According to LDA, a sheet of 1T-SnSe2 (P-3m1) (4 layers) has a calculated direct gap Eg,dir of 0.792 eV. Measurements on bulk SnSe2 (CdI2 type, P-3m1) find a smallest direct gap of 1.62 eV (single crystal, 300 K, forbidden direct transitions, optical absorption edge).
At the PBE level, the SnSiO4(010) surface (Cmmm) (9.8 Å film) shows a mean nearest-neighbour (NN) spacing of 1.862 Å, a slab thickness between the outermost nuclei of 8.841 Å and a minimum distance between any two atoms of 1.734 Å.
At the WC level, a neutral vacancy on the O sublattice (V_O) (site 4 of 4) in SiGe3O8 (C2) (24-atom cell, from the pure elements) (remark: doubtful: it includes the strain energy of another functional's geometry) shows a ΔEf of 3.8 eV.
At the PBE level, molybdenum silicide (MoSi2) (Fmmm) (under +0.75% of biaxial strain in the (110) plane) shows a lattice parameter along the a axis of 4.539 Å, a cell parameter along the b axis of 4.582 Å and a unit-cell parameter c of 7.928 Å.